Computed values

crystal & space group & system & theory & remark & result \\
\hline
Al4 In1 Sb5 & Imm2, orthorhombic & point defect Sn_In & r²SCAN+rVV10 with HSE06 band edges & - & FWHM at 300 K of the luminescence from hole capture by a centre of charge 0 0.19 eV \\
Ge1 Mg1 Sr1 & Pnma, orthorhombic & point defect Gd_Sr & HSE06 & further charges may be stable; 4f levels left out & ε(0/+1) − Ev 0.39 eV; Ec − ε(0/+1) 0.00 eV \\
La2O2Se (lanthanum oxyselenide) & P-3m1, trigonal & point defect Mg_La & DD-RSH-CAM & further charges may be stable & ε(-1/0) − Ev 0.67 eV; Ec − ε(-1/0) 3.26 eV \\
corundum (alumina) & - & N_O-V_Al pair & HSE06 & N_O–v_Al can rearrange into a lower defect; v_Al can rearrange into a lower defect & pairing energy for EF = Ev + Eg/2 (energy cost of separating the pair) -0.92 eV; pairing energy for neutral pair from neutral constituents (energy cost of separating the pair) 3.69 eV \\